DFT results

compound & space group & system & functional & remark & result \\
\hline
Ir(CH$_2$CHCH$_2$)* + O* -> Ir(CH$_2$CHCH)* + OH* on Ir (100) & - & - & optB88-vdW//rev-vdW-DF2 & the same calculation in rev-vdW-DF2 missed its lab check & transition-state energy relative to the separately adsorbed reactants 0.90 eV \\
low-density a-InGaZnO$_4$ (ρ = 4.75 g/cm³) & - & O atom (neighbours Ga at 1.85 Å (which has 4 O), Zn at 1.91 Å (3 O), Ga at 1.92 Å (3 O); 3.11 Å from the defect) at an O vacancy with two H 3.0 Å away (charge +1; as H2; the missing O was bonded to 1 Ga and 2 Zn; the metals nearest to the vacant site are Ga at 1.8 Å, Zn at 2.6 Å, Zn at 2.8 Å, In at 3.1 Å and Ga at 3.7 Å) & DFT (r2SCAN) & not checked against measurements; a learned potential made the glass; the structure isn't a minimum in HSE06; this form is never the stable one in HSE06 & isotropic ¹⁷O hyperfine constant a$_{iso}$ -101 MHz; principal ¹⁷O HFCC (smallest in magnitude) -87.0 MHz; intermediate-magnitude principal value of the ¹⁷O hyperfine tensor -88.0 MHz; largest-magnitude principal component of the oxygen-17 hyperfine interaction -128 MHz \\
H interstitial near the polar-face interfaces of SiO$_2$ on 4H-SiC, model 3 & - & 2.3 Å into the 4H-SiC from interface 2, the C face, (000-1), of 4H-SiC against SiO2, bonded to 1 C at charge +1, bonded to 3 Si at charge -1 & hybrid DFT (HSE06) & one site in one model & total spin magnetization in charge state +1 0.00 μ_B; minimum bond length at the H atom (H–C bond), charge state +1 1.085 angstrom; IAO charge of the H atom, charge state +1 0.13 e \\
SiC & P63mc & N on Si's site at the C core of the basal 30° Shockley partial, 4H polytype, Burgers vector 1/3⟨1-100⟩, line along ⟨11-20⟩, glide plane (0001), core structure: glide set, with its core atoms paired along the line, one defect per 12.3 Å of line & DFT (r2SCAN) & this method missed its lab check in Si & defect–dislocation binding energy at midgap E$_F$, q = 0 at the core and q = +1 in the bulk, positive for attraction 1.78 eV; dislocation binding energy of the defect with charge +1, positive if attractive 1.05 eV; dislocation binding energy of the defect with charge 0, positive if attractive 1.80 eV; dislocation binding energy of the defect with charge -1, positive if attractive 1.92 eV \\